Simulation summary

| Compound | Symmetry | Case | Method | Remark | Surface energy [J/m2] |
|---|---|---|---|---|---|
| Zr2TiN2 | C2/m | (010) surface, 9.2 Å film | HISS | doubtful: it includes the strain energy of another functional's geometry | 1.8 |